crystal	case	method	remark	result
substrate-free ZrO2 film 3 cation layers thick, cut parallel to the (111) plane of the monoclinic P21/c crystal	4 H2O(ads) per side per cell, cell area 49 Å²	r2SCAN on r2SCAN+rVV10 geometries	the same calculation in r2SCAN+rVV10 missed its lab check	surface energy (mean of both faces, relative to the crystal and free H2O at 0 K) -0.20 J/m²; energy change from the bare film (per H2O taken up, negative if favorable) -1.174 eV
free-standing α-Al2O3 in the corundum structure (R-3c, (11-20) slab, thickness = 3 cation layers)	indexed with a = 4.8 Å, b = 4.8 Å, c = 13.0 Å, no adsorbates	r2SCAN+rVV10	not checked against measurements; it may have no barrier to the lower form; only metastable	surface energy (mean of both faces) 2.49 J/m²; energy relative to the bulk α (corundum, R-3c) phase 921.3 meV per cation; energy above the lowest structure found for this film 47 meV per cation; magnitude of the difference between its faces' vacuum levels 0.00 eV
a free-standing (001) film of 4 cation layers cut from polar orthorhombic (Pca21) Hf0.5Zr0.5O2	polar axis c, Hf and Zr in alternate planes, with 2 H2O taken up on each face and 1 × (H⁺ taken off on the positive face and H⁺ added on the negative face) per 26 Å² cell	PBEsol on r2SCAN+rVV10 geometries	not checked against measurements	surface energy (mean of both faces, relative to the crystal and free H2O at 0 K) -0.29 J/m²; energy relative to the bulk monoclinic (P21/c) phase and free H2O at 0 K -65.0 meV per cation; energy of the crystal that it was cut from relative to the bulk monoclinic (P21/c) phase 55.8 meV per cation
a free-standing (111) film of 8 cation layers cut from polar orthorhombic (Pca21) HfO2	polar axis c, with 4 H2O taken up on each face and 1 × (H⁺ taken off on the positive face and H⁺ added on the negative face) per 45 Å² cell	one-shot HSE06 on r2SCAN+rVV10 orbitals and geometries	not checked against measurements	surface energy (mean of both faces, relative to the crystal and free H2O at 0 K) -0.20 J/m²; energy relative to the bulk monoclinic (P21/c) phase and free H2O at 0 K 37.1 meV per cation; energy of the crystal that it was cut from relative to the bulk monoclinic (P21/c) phase 71.9 meV per cation; energy change from the bare film (per cell, taking up H2O, negative if favorable) -9.264 eV